Computed values

aminated monoclinic HfO2(001) bearing 3.8 μ-NH2 and 3.8 μ-OH per nm², band of the symmetric N-H stretch of NH2 bonded to two Hf (3 modes per cell) at the reacting site before the step N-H* + HfCl4 → N-HfCl3* + HCl, 1.1 nm² cell by rev-vdW-DF2 (remark: not checked against measurements) => IIR per cell (E ⊥ surface) 4.1 km/mol
Si(100)-p(2×2) (clean, buckled dimers), band of the Si-Cl stretch of Cl bonded to Si (2 modes per cell) at the reacting site after the step HfCl3* → HfCl2* + Cl* (earlier: HfCl4 dissociates at its bond to Cl), 1.2 nm² cell by PBEsol (remark: not checked against measurements; the product may have lower forms) => IIR per cell (E ⊥ surface) 29 km/mol
(0001)-oriented β-Si3N4 with 6.0 NH2 and 6.0 NH surface species per nm², band of the rock of CH3 bonded to N (mixed with the antisymmetric N-C stretch of CH3 bonded to N; the 4th highest in wavenumber of 4 such; one mode per cell) at the reacting site after the step N-H* + SiMe2(NMe2)2 → N-SiMe2(NMe2)* + HNMe2, 1.5 nm² cell by r2SCAN+rVV10 (remark: not checked against measurements; the product may have lower forms) => IIR per cell (E ⊥ surface) 0.3 km/mol
α-cristobalite SiO2(101) with 4.9 single silanols per nm², band of the O-H stretch of weakly hydrogen-bonded OH bonded to In and Si (one mode per cell) at the reacting site after the step O-SiMe3* + InMe3 → O-InMe2* + SiMe4 (earlier: SiMe3(NMe2) binds at O-H and loses NMe2 as HNMe2), 1.6 nm² cell by r2SCAN+rVV10 (remark: not checked against measurements; the product may have lower forms) => IIR per cell (E ⊥ surface) 0.4 km/mol
a-InGaZnO4 with 6.9 surface OH sites per nm², band of the bend of OH bonded to Ga and Mo (one mode per cell) at the reacting site before the step O-MoO2Cl* + H2O → O-MoO2(OH)* + HCl (earlier: MoO2Cl2 binds at O-H and loses Cl as HCl), 1.2 nm² cell by r2SCAN+rVV10 (remark: not checked against measurements; one small patch, and a learned potential made the glass) => IIR per cell (E ⊥ surface) 2.6 km/mol
MgO(100) (bare), band of the rock of CH3 bonded to Si (the highest in wavenumber of 3 such; 2 modes per cell) at the reacting site after the step SiMe3(NMe2) → SiMe3* + NMe2*, 1.4 nm² cell by r2SCAN+rVV10 (remark: not checked against measurements; the product may have lower forms) => IIR per cell (E ⊥ surface) 95 km/mol
clean Ir(111) surface, band of the C-C stretch of CH3 bonded to C (one mode per cell) at the reacting site before the step Et* + H* → C2H6 (earlier: C2H6 dissociates at a bond to H), 1.0 nm² cell by r2SCAN+rVV10 (remark: not checked against measurements) => IIR per cell (E ⊥ surface) 1.6 km/mol
clean Mo(110) surface, band of the Co-C stretch of CH bonded to two C and Co (one mode per cell) at the reacting site after the step CoCp(CO)2 → Co(C5H5)(CO)* + CO*, 1.1 nm² cell by PBEsol (remark: not checked against measurements; the product may have lower forms) => IIR per cell (E ⊥ surface) 0.2 km/mol
clean Ru(0001) surface, band of the skeletal bend at CH bonded to two C and N (mixed with the rock of CH3 bonded to C; Ru-N stretch of N bonded to two C and Ru; the highest in wavenumber of 3 such; one mode per cell) at the reacting site after the step SiH3(NiPr2) → SiH3* + NiPr2*, 1.0 nm² cell by PBEsol (remark: not checked against measurements; the product may have lower forms) => IIR per cell (E ⊥ surface) 0.8 km/mol
clean Si0.5Ge0.5(001)-2×1, band of the umbrella of CH3 bonded to Si (one mode per cell) at the reacting site after the step SiH3CH3(g) → SiH2CH3* + H* (at the two atoms of one dimer (bare Si and bare Si)), 2.5 nm² cell by PBEsol (remark: not checked against measurements; the product may have lower forms) => IIR per cell (E ⊥ surface) 1.0 km/mol
(2×1)-reconstructed Ge(100) surface with each dimer capped by one OH and one H and all OH on the same side of the row, band of the C-C stretch of CH3 bonded to C (mixed with the N-C stretch of CH3 bonded to N; the highest in wavenumber of 3 such; one mode per cell) at the reacting site after the step O-H* + Hf(NEtMe)4 → O-Hf(NEtMe)3* + HNEtMe, 1.3 nm² cell by PBEsol (remark: not checked against measurements; the product may have lower forms) => IIR per cell (E ⊥ surface) 0.5 km/mol
hydroxylated alpha-Al2O3 (0001) carrying 15.3 × 10¹⁴ bridging OH/cm², band of the bend of OH bonded to two Al (the higher in wavenumber of 2 such; 5 modes per cell) at the reacting site before the step O-H* + Ru(EtCp)2 → O-Ru(EtCp)* + EtCpH, 1.4 nm² cell by r2SCAN+rVV10 (remark: not checked against measurements) => IIR per cell (E ⊥ surface) 60 km/mol
AlN(10-10) (bare), band of the C-H stretch of CH3 bonded to N (the 4th highest in wavenumber of 6 such; 2 modes per cell) at the reacting site after the step Hf(NMe2)4 → Hf(NMe2)3* + NMe2*, 0.9 nm² cell by HSE06-D3(BJ) (remark: not checked against measurements; this method's intensities are noisy here, and weak ones by twofold or more; the product may have lower forms) => IIR per cell (E ⊥ surface) 14 km/mol
hydroxylated (001) face of monoclinic-phase ZrO2 with bridge-bonded OH at an areal density of 7.5 nm⁻², band of the antisymmetric Zr-O stretch of O bonded to Hf and two Zr (mixed with the skeletal bend at Hf bonded to three Cl and three O; one mode per cell) at the reacting site after the step O-H* + HfCl4 → O-HfCl3* + HCl, 1.1 nm² cell by rev-vdW-DF2 (remark: not checked against measurements; the product may have lower forms; less sure, as it couples to atoms that were held) => IIR per cell (E ⊥ surface) 9.6 km/mol
clean Al(111) surface, band of the umbrella of CH3 bonded to Si (3 modes per cell) at the reacting site before the step SiMe3* → SiMe2* + Me* (earlier: SiMe3(NMe2) dissociates at its bond to NMe2), 1.1 nm² cell by rev-vdW-DF2 (remark: not checked against measurements) => IIR per cell (E ⊥ surface) 4.8 km/mol